Computed values

* Ni₃Si (trinickel silicide) (Pm3̄m, cubic), bound He–vacancy pair, with the vacancy on the Si site,: r2SCAN+rVV10 on rescaled r2SCAN geometries (remark: not checked against measurements) log10 of the vacancies per host atom needed to trap half of the He (100 °C) -48.5, log10 of the vacancies per host atom needed to trap half of the He (400 °C) -26.9, log10 of the vacancies per host atom needed to trap half of the He (800 °C) -17.0
* Al (aluminum) (Fm3̄m, cubic), one helium atom captured by a single vacancy: r2SCAN+rVV10 on rescaled r2SCAN geometries (remark: not checked against measurements) log10 of the vacancies per host atom needed to trap half of the He (100 °C) -36.8, log10 of the vacancies per host atom needed to trap half of the He (400 °C) -20.2, log10 of the vacancies per host atom needed to trap half of the He (800 °C) -12.5
* Co (Fm-3m), He trapped at a vacancy, ferromagnetic: r2SCAN on rescaled RPBE geometries (remark: not checked against measurements; this functional tends to overestimate metals' moments) log10 of the vacancies per host atom needed to trap half of the He (100 °C) -39.9, log10 of the vacancies per host atom needed to trap half of the He (400 °C) -22.1, log10 of the vacancies per host atom needed to trap half of the He (800 °C) -13.8
* TiAlN2 (I41/amd), He trapped at a vacancy of Ti: r2SCAN+rVV10 on rescaled r2SCAN geometries (remark: not checked against measurements; the lone vacancy reconstructs, with one Al atom moved from its own site to a site of Ti) log10 of the vacancies per host atom needed to trap half of the He (100 °C) -55.1, log10 of the vacancies per host atom needed to trap half of the He (400 °C) -30.5, log10 of the vacancies per host atom needed to trap half of the He (800 °C) -19.2
* Al₃Ni₂ (P3̄m1, trigonal), bound He–vacancy pair, with the vacancy on the Al site,, lowest-energy Al site: PBEsol on rescaled r2SCAN geometries (remark: not checked against measurements; a lower form may have been missed; includes the vacancy's move to another kind of site) log10 of the vacancies per host atom needed to trap half of the He (100 °C) -2.5, log10 of the vacancies per host atom needed to trap half of the He (400 °C) -2.1, log10 of the vacancies per host atom needed to trap half of the He (800 °C) -1.9
* Ti₅Si₃ (pentatitanium trisilicide) (P6₃/mcm, hexagonal), bound He–vacancy pair, with the vacancy on the Ti site,, lowest-energy Ti site: r2SCAN+rVV10 on rescaled r2SCAN geometries (remark: not checked against measurements) log10 of the vacancies per host atom needed to trap half of the He (100 °C) -12.4, log10 of the vacancies per host atom needed to trap half of the He (400 °C) -7.2, log10 of the vacancies per host atom needed to trap half of the He (800 °C) -4.8
* WC (tungsten carbide) (P6̄m2, hexagonal), bound He–vacancy pair, with the vacancy on the C site,: r2SCAN+rVV10 on rescaled r2SCAN geometries (remark: not checked against measurements) log10 of the vacancies per host atom needed to trap half of the He (100 °C) -20.6, log10 of the vacancies per host atom needed to trap half of the He (400 °C) -12.0, log10 of the vacancies per host atom needed to trap half of the He (800 °C) -8.1
* TiAl (titanium aluminide) (P4/mmm, tetragonal), bound He–vacancy pair, with the vacancy on the Ti site,: r2SCAN+rVV10 on rescaled r2SCAN geometries (remark: not checked against measurements; run without spin, though r2SCAN would give the crystal moments) log10 of the vacancies per host atom needed to trap half of the He (100 °C) -33.8, log10 of the vacancies per host atom needed to trap half of the He (400 °C) -18.8, log10 of the vacancies per host atom needed to trap half of the He (800 °C) -11.9
* Ti2N (P42/mnm), He trapped at a vacancy of N: PBEsol on rescaled r2SCAN geometries (remark: not checked against measurements) log10 of the vacancies per host atom needed to trap half of the He (100 °C) -5.5, log10 of the vacancies per host atom needed to trap half of the He (400 °C) -3.1, log10 of the vacancies per host atom needed to trap half of the He (800 °C) -2.0